The (041) surface of Sr5Cu12SnSi6Se24 (C2) was studied in DFT-r2SCAN (remark: perhaps lowered by a distortion), where its surface energy equals 0.37 J/m².

Within DFT-r2SCAN, the (110) facet of MoO3 (Cc, no. 9) (remark: may be polar) is found to have a surface energy of 1.19 J/m².

Within DFT-r2SCAN, the (210) facet of Ir3Fe13 (P4/mmm, no. 123) is found to have a surface energy of 2.66 J/m².

Within r2SCAN+rVV10, the (120) facet of Sn5MnO12 (Pmmm, no. 47) is found to have a surface energy of 2.05 J/m².

The (11-1) facet of TlDy15O25 (P1, no. 1) was studied in DFT-r2SCAN, where its surface energy equals 1.04 J/m².

The (11-20) facet of CdMgTeSe (R3m, no. 160) was studied in r2SCAN+rVV10, where its surface energy equals 0.43 J/m².

Within DFT-r2SCAN, the (401) facet of SnPbPd (Cmce, no. 64) is found to have a surface energy of 0.57 J/m².

Within DFT-r2SCAN, the (111) facet of TaBaO3 (Pm-3m, no. 221) is found to have a surface energy of 1.47 J/m².

Within DFT-r2SCAN, the (111) surface of KThPt4 (F-43m) is found to have a surface energy of 1.02 J/m².

Within DFT-r2SCAN, the (102) surface of Mo3GaSi5 (Pnma) is found to have a surface energy of 1.83 J/m².

The (112) surface of Zn25Be2S26 (Imm2) was studied in DFT-r2SCAN, where its surface energy equals 0.54 J/m².

Within DFT-r2SCAN, the (25-70) facet of gruzdevite (Hg3Cu6Sb4S12) (remark: may be polar) is found to have a surface energy of 0.37 J/m².

The (101) surface of PtRhO4 (P2/m) was studied in DFT-r2SCAN, where its surface energy equals 1.44 J/m².

Within DFT-r2SCAN, the (100) facet of Ta2KRbTe2O12 (C222_1, no. 20) is found to have a surface energy of 1.06 J/m².

Within r2SCAN+rVV10, the (010) facet of AlGa3N4 (Cmc2_1, no. 36) is found to have a surface energy of 2.11 J/m².

The (011) facet of Co3Si (Pmmm, no. 47) was studied in DFT-r2SCAN, where its surface energy equals 2.50 J/m².